Relaxed structures from a DFT study of an adlayer of chd on Rh(100)

They can include metastable forms and reference structures, such as a clean host or a free molecule. Learned potentials proposed many of the starting structures, and made any amorphous part.

A slab (C18H24Rh125), relaxed in rev-vdW-DF2 with the first 75 atoms held:
167
Lattice="13.4753 0 0 0 13.4753 0 0 0 25" pbc="T T F"
Rh 0 0 6
Rh 2.695 0 6
Rh 5.39 0 6
Rh 8.085 0 6
Rh 10.78 0 6
Rh 0 2.695 6
Rh 2.695 2.695 6
Rh 5.39 2.695 6
Rh 8.085 2.695 6
Rh 10.78 2.695 6
Rh 0 5.39 6
Rh 2.695 5.39 6
Rh 5.39 5.39 6
Rh 8.085 5.39 6
Rh 10.78 5.39 6
Rh 0 8.085 6
Rh 2.695 8.085 6
Rh 5.39 8.085 6
Rh 8.085 8.085 6
Rh 10.78 8.085 6
Rh 0 10.78 6
Rh 2.695 10.78 6
Rh 5.39 10.78 6
Rh 8.085 10.78 6
Rh 10.78 10.78 6
Rh 1.348 1.348 7.906
Rh 4.043 1.348 7.906
Rh 6.738 1.348 7.906
Rh 9.433 1.348 7.906
Rh 12.128 1.348 7.906
Rh 1.348 4.043 7.906
Rh 4.043 4.043 7.906
Rh 6.738 4.043 7.906
Rh 9.433 4.043 7.906
Rh 12.128 4.043 7.906
Rh 1.348 6.738 7.906
Rh 4.043 6.738 7.906
Rh 6.738 6.738 7.906
Rh 9.433 6.738 7.906
Rh 12.128 6.738 7.906
Rh 1.348 9.433 7.906
Rh 4.043 9.433 7.906
Rh 6.738 9.433 7.906
Rh 9.433 9.433 7.906
Rh 12.128 9.433 7.906
Rh 1.348 12.128 7.906
Rh 4.043 12.128 7.906
Rh 6.738 12.128 7.906
Rh 9.433 12.128 7.906
Rh 12.128 12.128 7.906
Rh 0 0 9.811
Rh 2.695 0 9.811
Rh 5.39 0 9.811
Rh 8.085 0 9.811
Rh 10.78 0 9.811
Rh 0 2.695 9.811
Rh 2.695 2.695 9.811
Rh 5.39 2.695 9.811
Rh 8.085 2.695 9.811
Rh 10.78 2.695 9.811
Rh 0 5.39 9.811
Rh 2.695 5.39 9.811
Rh 5.39 5.39 9.811
Rh 8.085 5.39 9.811
Rh 10.78 5.39 9.811
Rh 0 8.085 9.811
Rh 2.695 8.085 9.811
Rh 5.39 8.085 9.811
Rh 8.085 8.085 9.811
Rh 10.78 8.085 9.811
Rh 0 10.78 9.811
Rh 2.695 10.78 9.811
Rh 5.39 10.78 9.811
Rh 8.085 10.78 9.811
Rh 10.78 10.78 9.811
Rh 4.039 1.347 11.737
Rh 9.44 1.342 11.721
Rh 1.348 1.355 11.735
Rh 6.739 1.356 11.723
Rh 12.117 1.362 11.742
Rh 1.349 4.032 11.736
Rh 4.043 4.044 11.738
Rh 6.737 4.042 11.742
Rh 9.435 4.041 11.734
Rh 1.352 6.739 11.71
Rh 9.435 6.738 11.729
Rh 12.117 6.726 11.724
Rh 1.346 9.435 11.714
Rh 4.049 9.433 11.743
Rh 6.736 9.431 11.735
Rh 9.432 9.444 11.735
Rh 12.128 9.436 11.718
Rh 1.346 12.131 11.718
Rh 4.048 12.121 11.728
Rh 6.741 12.122 11.732
Rh 9.431 12.12 11.732
Rh 12.127 12.132 11.722
Rh 12.112 4.043 11.751
Rh 4.055 6.738 11.757
Rh 6.735 6.732 11.761
Rh 5.394 0.001 13.528
Rh 8.09 0.001 13.54
Rh 8.08 2.66 13.541
Rh 0.007 5.415 13.522
Rh 0.006 8.09 13.546
Rh 2.675 8.096 13.542
Rh 10.805 8.097 13.53
Rh 2.668 10.787 13.539
Rh 2.688 13.461 13.545
Rh 10.78 13.461 13.544
Rh 0.011 2.69 13.554
Rh 5.407 2.69 13.621
Rh 2.683 5.415 13.557
Rh 8.067 5.397 13.563
Rh 8.104 8.075 13.554
Rh 5.372 10.788 13.63
Rh 8.09 10.768 13.649
Rh 10.792 10.779 13.554
Rh 13.469 10.781 13.553
Rh 0.001 13.469 13.55
Rh 10.807 2.649 13.708
Rh 2.693 2.706 13.655
Rh 5.377 5.36 13.659
Rh 10.828 5.428 13.701
Rh 5.393 8.112 13.652
H 2.216 5.163 15.407
H 8.505 8.341 15.407
C 9.759 3.332 15.548
C 9.705 4.794 15.489
H 13.052 3.287 15.572
H 8.706 5.265 15.635
C 4.234 2.498 15.698
H 8.815 2.794 15.742
C 2.91 3.069 15.749
C 5.421 3.304 15.666
C 5.293 4.77 15.715
C 5.426 8.68 15.714
C 5.268 10.14 15.673
C 7.775 10.425 15.737
C 6.434 10.971 15.704
C 10.988 2.657 15.832
C 10.874 5.559 15.816
H 4.335 1.432 15.918
H 6.317 12.033 15.936
H 6.351 2.846 16.025
H 4.503 8.18 16.043
H 4.314 10.572 16
H 2.139 2.397 16.146
H 6.22 5.248 16.066
H 10.713 6.611 16.084
H 8.534 11.107 16.14
H 10.91 1.617 16.165
C 2.778 4.519 16.173
C 7.933 8.979 16.172
C 12.211 3.404 16.317
H 12.937 5.458 16.419
H 3.958 6.298 16.527
H 6.784 7.176 16.525
C 11.997 4.903 16.586
C 4.092 5.207 16.551
C 6.632 8.265 16.551
H 2.063 4.584 17.015
H 8.652 8.934 17.011
H 12.594 2.911 17.228
H 4.329 4.94 17.603
H 6.39 8.526 17.603
H 11.752 5.033 17.66

A slab (C24H32Rh125), relaxed in rev-vdW-DF2 with the first 75 atoms held:
181
Lattice="13.4753 0 0 0 13.4753 0 0 0 25" pbc="T T F"
Rh 0 0 6
Rh 2.695 0 6
Rh 5.39 0 6
Rh 8.085 0 6
Rh 10.78 0 6
Rh 0 2.695 6
Rh 2.695 2.695 6
Rh 5.39 2.695 6
Rh 8.085 2.695 6
Rh 10.78 2.695 6
Rh 0 5.39 6
Rh 2.695 5.39 6
Rh 5.39 5.39 6
Rh 8.085 5.39 6
Rh 10.78 5.39 6
Rh 0 8.085 6
Rh 2.695 8.085 6
Rh 5.39 8.085 6
Rh 8.085 8.085 6
Rh 10.78 8.085 6
Rh 0 10.78 6
Rh 2.695 10.78 6
Rh 5.39 10.78 6
Rh 8.085 10.78 6
Rh 10.78 10.78 6
Rh 1.348 1.348 7.906
Rh 4.043 1.348 7.906
Rh 6.738 1.348 7.906
Rh 9.433 1.348 7.906
Rh 12.128 1.348 7.906
Rh 1.348 4.043 7.906
Rh 4.043 4.043 7.906
Rh 6.738 4.043 7.906
Rh 9.433 4.043 7.906
Rh 12.128 4.043 7.906
Rh 1.348 6.738 7.906
Rh 4.043 6.738 7.906
Rh 6.738 6.738 7.906
Rh 9.433 6.738 7.906
Rh 12.128 6.738 7.906
Rh 1.348 9.433 7.906
Rh 4.043 9.433 7.906
Rh 6.738 9.433 7.906
Rh 9.433 9.433 7.906
Rh 12.128 9.433 7.906
Rh 1.348 12.128 7.906
Rh 4.043 12.128 7.906
Rh 6.738 12.128 7.906
Rh 9.433 12.128 7.906
Rh 12.128 12.128 7.906
Rh 0 0 9.811
Rh 2.695 0 9.811
Rh 5.39 0 9.811
Rh 8.085 0 9.811
Rh 10.78 0 9.811
Rh 0 2.695 9.811
Rh 2.695 2.695 9.811
Rh 5.39 2.695 9.811
Rh 8.085 2.695 9.811
Rh 10.78 2.695 9.811
Rh 0 5.39 9.811
Rh 2.695 5.39 9.811
Rh 5.39 5.39 9.811
Rh 8.085 5.39 9.811
Rh 10.78 5.39 9.811
Rh 0 8.085 9.811
Rh 2.695 8.085 9.811
Rh 5.39 8.085 9.811
Rh 8.085 8.085 9.811
Rh 10.78 8.085 9.811
Rh 0 10.78 9.811
Rh 2.695 10.78 9.811
Rh 5.39 10.78 9.811
Rh 8.085 10.78 9.811
Rh 10.78 10.78 9.811
Rh 1.343 1.348 11.729
Rh 4.039 1.342 11.737
Rh 6.738 1.341 11.727
Rh 9.436 1.346 11.731
Rh 1.359 4.05 11.739
Rh 4.042 4.03 11.725
Rh 6.728 4.035 11.737
Rh 9.426 4.047 11.721
Rh 12.128 4.04 11.71
Rh 4.043 6.736 11.71
Rh 6.737 6.733 11.746
Rh 12.128 6.738 11.744
Rh 1.357 9.426 11.737
Rh 4.043 9.438 11.725
Rh 6.739 9.425 11.724
Rh 9.429 9.426 11.722
Rh 12.129 9.437 11.711
Rh 1.363 12.144 11.745
Rh 4.045 12.149 11.747
Rh 6.729 12.138 11.729
Rh 9.435 12.125 11.728
Rh 12.131 12.129 11.749
Rh 12.126 1.345 11.75
Rh 1.331 6.737 11.761
Rh 9.437 6.737 11.75
Rh 2.686 2.713 13.543
Rh 8.083 2.695 13.539
Rh 2.705 10.776 13.542
Rh 5.412 10.77 13.526
Rh 8.075 10.776 13.539
Rh 8.101 13.471 13.539
Rh 13.466 0.001 13.553
Rh 0.015 2.72 13.594
Rh 5.414 2.707 13.565
Rh 10.755 2.701 13.602
Rh 10.794 5.343 13.594
Rh 13.435 5.349 13.605
Rh 2.734 5.415 13.601
Rh 5.369 5.367 13.596
Rh 8.087 5.39 13.558
Rh 2.739 8.058 13.595
Rh 5.382 8.104 13.602
Rh 8.085 8.083 13.556
Rh 10.796 8.132 13.593
Rh 13.439 8.129 13.603
Rh 0.026 10.761 13.591
Rh 10.754 10.774 13.601
Rh 10.775 13.473 13.563
Rh 5.433 13.416 13.699
Rh 2.65 13.461 13.719
C 3.369 1.046 15.544
C 4.831 1.094 15.47
H 5.315 2.088 15.614
C 0.023 3.321 15.641
C 10.68 3.309 15.638
C 11.346 4.625 15.561
C 12.814 4.624 15.579
C 4.765 5.349 15.639
C 3.458 6.025 15.573
C 3.451 7.494 15.559
C 4.766 8.163 15.635
C 11.364 8.85 15.558
C 12.832 8.866 15.578
C 0.031 10.174 15.64
C 10.684 10.159 15.636
H 3.349 11.244 15.57
H 2.848 1.997 15.751
H 9.602 3.403 15.844
H 4.668 9.238 15.849
H 9.607 10.053 15.844
C 2.691 13.296 15.844
C 5.594 13.402 15.812
H 13.112 1.209 15.932
H 1.088 3.437 15.89
H 4.659 4.283 15.882
H 1.098 10.076 15.888
H 13.082 12.283 15.902
H 6.874 5.697 15.993
H 6.647 0.094 16.07
H 2.608 5.539 16.085
H 10.855 5.471 16.072
H 13.295 5.476 16.087
H 2.604 7.977 16.079
H 10.883 7.999 16.07
H 13.322 8.018 16.084
H 1.663 13.387 16.208
C 3.443 12.074 16.328
H 10.847 1.302 16.429
C 12.852 2.172 16.416
C 5.901 5.994 16.432
H 6.793 7.988 16.37
C 12.844 11.322 16.403
H 10.828 12.162 16.442
C 5.808 7.522 16.543
H 5.498 11.363 16.497
C 11.328 2.286 16.56
C 11.324 11.185 16.56
C 4.935 12.305 16.615
H 2.947 11.677 17.232
H 13.32 2.133 17.42
H 5.893 5.547 17.445
H 13.319 11.387 17.402
H 11.09 2.609 17.594
H 5.522 7.79 17.581
H 11.1 10.85 17.594
H 5.046 12.594 17.681

A slab (C24H32Rh125), relaxed in rev-vdW-DF2 with the first 75 atoms held:
181
Lattice="13.4753 0 0 0 13.4753 0 0 0 25" pbc="T T F"
Rh 0 0 6
Rh 2.695 0 6
Rh 5.39 0 6
Rh 8.085 0 6
Rh 10.78 0 6
Rh 0 2.695 6
Rh 2.695 2.695 6
Rh 5.39 2.695 6
Rh 8.085 2.695 6
Rh 10.78 2.695 6
Rh 0 5.39 6
Rh 2.695 5.39 6
Rh 5.39 5.39 6
Rh 8.085 5.39 6
Rh 10.78 5.39 6
Rh 0 8.085 6
Rh 2.695 8.085 6
Rh 5.39 8.085 6
Rh 8.085 8.085 6
Rh 10.78 8.085 6
Rh 0 10.78 6
Rh 2.695 10.78 6
Rh 5.39 10.78 6
Rh 8.085 10.78 6
Rh 10.78 10.78 6
Rh 1.348 1.348 7.906
Rh 4.043 1.348 7.906
Rh 6.738 1.348 7.906
Rh 9.433 1.348 7.906
Rh 12.128 1.348 7.906
Rh 1.348 4.043 7.906
Rh 4.043 4.043 7.906
Rh 6.738 4.043 7.906
Rh 9.433 4.043 7.906
Rh 12.128 4.043 7.906
Rh 1.348 6.738 7.906
Rh 4.043 6.738 7.906
Rh 6.738 6.738 7.906
Rh 9.433 6.738 7.906
Rh 12.128 6.738 7.906
Rh 1.348 9.433 7.906
Rh 4.043 9.433 7.906
Rh 6.738 9.433 7.906
Rh 9.433 9.433 7.906
Rh 12.128 9.433 7.906
Rh 1.348 12.128 7.906
Rh 4.043 12.128 7.906
Rh 6.738 12.128 7.906
Rh 9.433 12.128 7.906
Rh 12.128 12.128 7.906
Rh 0 0 9.811
Rh 2.695 0 9.811
Rh 5.39 0 9.811
Rh 8.085 0 9.811
Rh 10.78 0 9.811
Rh 0 2.695 9.811
Rh 2.695 2.695 9.811
Rh 5.39 2.695 9.811
Rh 8.085 2.695 9.811
Rh 10.78 2.695 9.811
Rh 0 5.39 9.811
Rh 2.695 5.39 9.811
Rh 5.39 5.39 9.811
Rh 8.085 5.39 9.811
Rh 10.78 5.39 9.811
Rh 0 8.085 9.811
Rh 2.695 8.085 9.811
Rh 5.39 8.085 9.811
Rh 8.085 8.085 9.811
Rh 10.78 8.085 9.811
Rh 0 10.78 9.811
Rh 2.695 10.78 9.811
Rh 5.39 10.78 9.811
Rh 8.085 10.78 9.811
Rh 10.78 10.78 9.811
Rh 1.344 1.349 11.722
Rh 4.056 1.333 11.729
Rh 6.737 1.326 11.747
Rh 9.415 1.331 11.743
Rh 12.124 1.352 11.74
Rh 4.038 4.039 11.718
Rh 6.734 4.046 11.733
Rh 9.42 4.042 11.721
Rh 12.131 4.043 11.712
Rh 1.353 4.055 11.736
Rh 4.041 6.743 11.709
Rh 6.733 6.739 11.743
Rh 9.437 6.736 11.73
Rh 12.136 6.744 11.743
Rh 4.046 9.447 11.729
Rh 6.739 9.439 11.736
Rh 9.434 9.443 11.731
Rh 12.132 9.437 11.729
Rh 1.338 12.115 11.728
Rh 4.043 12.134 11.724
Rh 6.745 12.125 11.741
Rh 9.436 12.126 11.726
Rh 12.133 12.128 11.738
Rh 1.334 6.746 11.76
Rh 1.344 9.422 11.754
Rh 0.009 0.017 13.54
Rh 2.68 -0.001 13.539
Rh 2.704 2.679 13.533
Rh 5.376 2.702 13.528
Rh 8.072 2.714 13.547
Rh 8.092 8.078 13.546
Rh 2.707 10.795 13.535
Rh 10.789 13.472 13.538
Rh 0.028 2.706 13.602
Rh 10.756 2.706 13.579
Rh 10.791 5.341 13.603
Rh 2.737 5.412 13.589
Rh 5.378 5.369 13.601
Rh 8.086 5.405 13.557
Rh 13.434 5.354 13.597
Rh 2.738 8.063 13.605
Rh 5.373 8.104 13.595
Rh 10.757 8.087 13.551
Rh 13.428 8.111 13.648
Rh 8.115 10.739 13.564
Rh 5.375 10.764 13.569
Rh 10.802 10.787 13.639
Rh 8.132 0.016 13.698
Rh 5.35 0.055 13.7
Rh 0.017 10.803 13.65
H 11.008 7.724 15.419
C 5.98 12.338 15.445
C 7.443 12.382 15.506
H 7.461 2.189 15.601
C 0.081 3.323 15.634
C 10.736 3.251 15.63
C 11.383 4.572 15.574
C 12.853 4.622 15.556
C 4.754 5.294 15.63
C 3.444 5.974 15.556
C 3.462 7.443 15.575
C 4.776 8.108 15.639
H 5.504 11.339 15.596
C 13.079 8.506 15.729
C 0.121 9.866 15.719
C 11.277 10.812 15.712
C 12.732 11.004 15.679
H 7.968 11.425 15.703
C 5.22 0.025 15.814
C 8.123 0.129 15.821
H 1.155 3.444 15.847
H 4.643 4.217 15.835
H 11.221 1.148 15.854
H 9.668 3.332 15.878
H 4.676 9.175 15.885
H 6.883 7.735 15.988
H 1.171 10.011 15.989
H 10.743 11.719 16.038
H 13.139 11.977 15.983
H 10.868 5.399 16.09
H 2.594 5.496 16.075
H 13.307 5.475 16.089
H 2.625 7.934 16.1
H 4.17 13.327 16.079
H 9.156 0.034 16.17
H 0.3 7.773 16.16
C 11.635 8.315 16.173
C 7.376 1.342 16.338
C 11.42 2.107 16.38
H 6.779 5.447 16.375
C 5.907 7.451 16.43
H 13.458 1.326 16.463
H 5.328 2.051 16.539
C 5.798 5.923 16.543
H 9.793 9.413 16.485
C 10.878 9.595 16.542
C 5.887 1.105 16.634
C 12.932 2.29 16.561
H 11.612 7.607 17.023
H 7.88 1.718 17.246
H 10.932 2.005 17.37
H 5.905 7.898 17.443
H 13.126 2.644 17.595
H 5.504 5.66 17.58
H 11.108 9.843 17.599
H 5.785 0.794 17.694

A slab (C24H32Rh125), relaxed in rev-vdW-DF2 with the first 75 atoms held:
181
Lattice="13.4753 0 0 0 13.4753 0 0 0 25" pbc="T T F"
Rh 0 0 6
Rh 2.695 0 6
Rh 5.39 0 6
Rh 8.085 0 6
Rh 10.78 0 6
Rh 0 2.695 6
Rh 2.695 2.695 6
Rh 5.39 2.695 6
Rh 8.085 2.695 6
Rh 10.78 2.695 6
Rh 0 5.39 6
Rh 2.695 5.39 6
Rh 5.39 5.39 6
Rh 8.085 5.39 6
Rh 10.78 5.39 6
Rh 0 8.085 6
Rh 2.695 8.085 6
Rh 5.39 8.085 6
Rh 8.085 8.085 6
Rh 10.78 8.085 6
Rh 0 10.78 6
Rh 2.695 10.78 6
Rh 5.39 10.78 6
Rh 8.085 10.78 6
Rh 10.78 10.78 6
Rh 1.348 1.348 7.906
Rh 4.043 1.348 7.906
Rh 6.738 1.348 7.906
Rh 9.433 1.348 7.906
Rh 12.128 1.348 7.906
Rh 1.348 4.043 7.906
Rh 4.043 4.043 7.906
Rh 6.738 4.043 7.906
Rh 9.433 4.043 7.906
Rh 12.128 4.043 7.906
Rh 1.348 6.738 7.906
Rh 4.043 6.738 7.906
Rh 6.738 6.738 7.906
Rh 9.433 6.738 7.906
Rh 12.128 6.738 7.906
Rh 1.348 9.433 7.906
Rh 4.043 9.433 7.906
Rh 6.738 9.433 7.906
Rh 9.433 9.433 7.906
Rh 12.128 9.433 7.906
Rh 1.348 12.128 7.906
Rh 4.043 12.128 7.906
Rh 6.738 12.128 7.906
Rh 9.433 12.128 7.906
Rh 12.128 12.128 7.906
Rh 0 0 9.811
Rh 2.695 0 9.811
Rh 5.39 0 9.811
Rh 8.085 0 9.811
Rh 10.78 0 9.811
Rh 0 2.695 9.811
Rh 2.695 2.695 9.811
Rh 5.39 2.695 9.811
Rh 8.085 2.695 9.811
Rh 10.78 2.695 9.811
Rh 0 5.39 9.811
Rh 2.695 5.39 9.811
Rh 5.39 5.39 9.811
Rh 8.085 5.39 9.811
Rh 10.78 5.39 9.811
Rh 0 8.085 9.811
Rh 2.695 8.085 9.811
Rh 5.39 8.085 9.811
Rh 8.085 8.085 9.811
Rh 10.78 8.085 9.811
Rh 0 10.78 9.811
Rh 2.695 10.78 9.811
Rh 5.39 10.78 9.811
Rh 8.085 10.78 9.811
Rh 10.78 10.78 9.811
Rh 4.037 1.348 11.73
Rh 6.738 1.34 11.719
Rh 12.129 1.347 11.711
Rh 9.429 1.355 11.741
Rh 1.348 4.034 11.728
Rh 4.047 4.043 11.746
Rh 6.736 4.042 11.715
Rh 9.432 4.04 11.744
Rh 12.122 4.054 11.718
Rh 1.342 6.729 11.717
Rh 4.045 6.734 11.741
Rh 6.747 6.745 11.739
Rh 9.43 6.729 11.742
Rh 12.12 6.753 11.748
Rh 1.354 9.435 11.712
Rh 4.046 9.431 11.748
Rh 6.742 9.436 11.749
Rh 9.43 9.435 11.711
Rh 12.13 9.429 11.745
Rh 1.34 12.134 11.743
Rh 4.04 12.123 11.726
Rh 6.744 12.124 11.727
Rh 9.446 12.144 11.737
Rh 1.34 1.345 11.751
Rh 12.129 12.115 11.756
Rh 8.07 0.006 13.542
Rh 2.677 5.366 13.547
Rh 13.469 5.395 13.542
Rh 5.389 13.453 13.543
Rh 2.716 0.011 13.55
Rh 10.808 0.048 13.607
Rh 2.691 2.692 13.56
Rh 5.387 2.662 13.596
Rh 8.033 2.698 13.596
Rh 10.819 2.692 13.584
Rh 13.463 2.727 13.605
Rh 8.059 5.345 13.609
Rh 5.412 5.414 13.594
Rh 10.791 5.395 13.554
Rh 2.68 8.046 13.583
Rh 0.046 8.09 13.598
Rh 5.391 8.101 13.556
Rh 8.111 8.081 13.606
Rh 10.738 8.111 13.612
Rh 0.055 10.733 13.602
Rh 2.697 10.796 13.607
Rh 5.394 10.787 13.561
Rh 8.098 10.817 13.607
Rh 10.741 10.756 13.583
Rh 13.449 13.465 13.605
C 11.534 0.707 15.58
C 11.517 2.174 15.554
C 5.95 2.567 15.637
C 12.828 2.852 15.631
C 7.271 3.218 15.553
C 7.288 4.685 15.575
C 5.998 5.39 15.641
C 2.124 7.947 15.631
C 0.815 8.615 15.569
C 10.02 8.784 15.586
C 0.79 10.083 15.56
C 10.055 10.251 15.556
C 2.097 10.769 15.645
C 8.748 10.942 15.63
C 12.842 0.036 15.651
C 8.706 8.127 15.657
H 6.031 1.488 15.846
H 12.722 3.932 15.823
H 8.86 12.021 15.82
H 1.48 0.491 15.891
H 3.874 5.015 15.884
H 6.118 6.45 15.899
H 2.03 6.873 15.855
H 8.804 7.068 15.925
H 4.231 8.341 15.921
H 6.602 8.616 15.876
H 1.988 11.836 15.883
H 12.738 12.453 15.917
H 10.683 0.219 16.086
H 8.113 2.718 16.062
H 10.666 2.657 16.066
H 8.149 5.14 16.092
H 13.443 8.111 16.065
H 10.864 8.282 16.087
H 13.417 10.535 16.1
H 10.908 10.722 16.076
C 0.52 0.706 16.404
H 3.944 2.755 16.423
C 4.827 4.754 16.39
C 3.266 8.6 16.403
C 7.558 8.81 16.404
H 4.117 10.613 16.405
H 1.339 2.728 16.483
C 3.14 10.123 16.549
H 6.771 10.843 16.506
C 0.364 2.221 16.575
C 4.931 3.231 16.55
C 7.738 10.321 16.584
H 0.605 0.221 17.396
H 4.764 5.233 17.387
H 3.31 8.129 17.405
H 7.453 8.321 17.392
H 0.003 2.431 17.603
H 5.25 3.001 17.588
H 2.832 10.357 17.589
H 8.116 10.518 17.608

A slab (C24H32Rh125), relaxed in rev-vdW-DF2 with the first 75 atoms held:
181
Lattice="13.4753 0 0 0 13.4753 0 0 0 25" pbc="T T F"
Rh 0 0 6
Rh 2.695 0 6
Rh 5.39 0 6
Rh 8.085 0 6
Rh 10.78 0 6
Rh 0 2.695 6
Rh 2.695 2.695 6
Rh 5.39 2.695 6
Rh 8.085 2.695 6
Rh 10.78 2.695 6
Rh 0 5.39 6
Rh 2.695 5.39 6
Rh 5.39 5.39 6
Rh 8.085 5.39 6
Rh 10.78 5.39 6
Rh 0 8.085 6
Rh 2.695 8.085 6
Rh 5.39 8.085 6
Rh 8.085 8.085 6
Rh 10.78 8.085 6
Rh 0 10.78 6
Rh 2.695 10.78 6
Rh 5.39 10.78 6
Rh 8.085 10.78 6
Rh 10.78 10.78 6
Rh 1.348 1.348 7.906
Rh 4.043 1.348 7.906
Rh 6.738 1.348 7.906
Rh 9.433 1.348 7.906
Rh 12.128 1.348 7.906
Rh 1.348 4.043 7.906
Rh 4.043 4.043 7.906
Rh 6.738 4.043 7.906
Rh 9.433 4.043 7.906
Rh 12.128 4.043 7.906
Rh 1.348 6.738 7.906
Rh 4.043 6.738 7.906
Rh 6.738 6.738 7.906
Rh 9.433 6.738 7.906
Rh 12.128 6.738 7.906
Rh 1.348 9.433 7.906
Rh 4.043 9.433 7.906
Rh 6.738 9.433 7.906
Rh 9.433 9.433 7.906
Rh 12.128 9.433 7.906
Rh 1.348 12.128 7.906
Rh 4.043 12.128 7.906
Rh 6.738 12.128 7.906
Rh 9.433 12.128 7.906
Rh 12.128 12.128 7.906
Rh 0 0 9.811
Rh 2.695 0 9.811
Rh 5.39 0 9.811
Rh 8.085 0 9.811
Rh 10.78 0 9.811
Rh 0 2.695 9.811
Rh 2.695 2.695 9.811
Rh 5.39 2.695 9.811
Rh 8.085 2.695 9.811
Rh 10.78 2.695 9.811
Rh 0 5.39 9.811
Rh 2.695 5.39 9.811
Rh 5.39 5.39 9.811
Rh 8.085 5.39 9.811
Rh 10.78 5.39 9.811
Rh 0 8.085 9.811
Rh 2.695 8.085 9.811
Rh 5.39 8.085 9.811
Rh 8.085 8.085 9.811
Rh 10.78 8.085 9.811
Rh 0 10.78 9.811
Rh 2.695 10.78 9.811
Rh 5.39 10.78 9.811
Rh 8.085 10.78 9.811
Rh 10.78 10.78 9.811
Rh 1.341 1.349 11.742
Rh 4.043 1.343 11.726
Rh 9.43 1.347 11.738
Rh 6.745 1.356 11.73
Rh 12.123 1.353 11.725
Rh 1.341 4.029 11.731
Rh 4.034 4.037 11.732
Rh 6.745 4.044 11.734
Rh 9.433 4.039 11.73
Rh 12.128 4.038 11.741
Rh 1.351 6.733 11.711
Rh 4.045 6.731 11.746
Rh 6.744 6.73 11.75
Rh 9.421 6.731 11.743
Rh 12.118 6.74 11.743
Rh 1.349 9.44 11.723
Rh 4.045 9.427 11.725
Rh 6.733 9.425 11.723
Rh 9.433 9.432 11.711
Rh 12.142 9.428 11.732
Rh 4.033 12.14 11.729
Rh 6.739 12.127 11.726
Rh 9.438 12.123 11.74
Rh 12.144 12.145 11.741
Rh 1.35 12.153 11.745
Rh 5.404 0.001 13.539
Rh 10.774 0.003 13.537
Rh 5.38 2.697 13.534
Rh 0.012 10.779 13.541
Rh 2.715 10.775 13.527
Rh 5.38 10.778 13.539
Rh 8.079 13.458 13.541
Rh 2.716 2.714 13.566
Rh 8.069 2.672 13.647
Rh 10.759 2.693 13.644
Rh 13.445 2.722 13.561
Rh 0.035 5.418 13.6
Rh 2.686 5.369 13.606
Rh 5.392 5.388 13.556
Rh 10.79 5.387 13.551
Rh 0.043 8.062 13.598
Rh 2.682 8.106 13.59
Rh 5.395 8.081 13.558
Rh 8.107 8.122 13.596
Rh 10.749 8.129 13.601
Rh 8.059 10.77 13.601
Rh 10.808 10.765 13.581
Rh 8.104 5.359 13.651
Rh 2.736 13.421 13.699
Rh 13.429 13.462 13.706
H 10.485 5.738 15.422
C 0.656 1.083 15.52
C 2.119 1.124 15.455
H 2.608 2.116 15.603
C 2.051 5.346 15.636
C 0.748 6.036 15.556
C 0.78 7.505 15.568
C 2.098 8.159 15.633
C 8.685 8.858 15.556
C 10.154 8.89 15.573
C 7.995 10.162 15.635
C 10.816 10.206 15.63
H 0.621 11.28 15.591
H 0.133 2.04 15.717
C 8.818 2.441 15.676
C 10.27 2.657 15.716
C 7.935 3.565 15.721
C 8.428 4.933 15.733
H 6.92 10.048 15.846
C 13.448 13.338 15.83
C 2.876 13.431 15.813
H 1.927 4.277 15.865
H 2.016 9.232 15.861
H 11.883 10.116 15.88
H 10.357 12.313 15.862
H 8.427 1.459 15.969
H 10.818 1.758 16.043
H 6.886 3.404 15.987
H 4.201 7.769 15.976
H 3.928 0.122 16.075
H 13.371 5.574 16.084
H 8.215 8.008 16.08
H 13.414 8.008 16.077
H 10.655 8.057 16.093
C 9.868 5.146 16.182
H 7.713 5.652 16.156
H 12.416 13.435 16.183
C 0.717 12.119 16.337
H 4.074 5.485 16.393
C 3.225 7.498 16.425
C 10.144 11.355 16.383
H 11.722 4.069 16.518
C 3.098 5.974 16.549
H 2.767 11.401 16.52
H 8.115 12.16 16.458
C 10.638 3.876 16.556
C 8.63 11.19 16.561
C 2.209 12.347 16.627
H 9.878 5.857 17.03
H 0.214 11.739 17.244
H 3.234 7.954 17.435
H 10.63 11.446 17.375
H 10.397 3.621 17.609
H 2.793 5.723 17.586
H 8.427 10.841 17.594
H 2.317 12.647 17.689
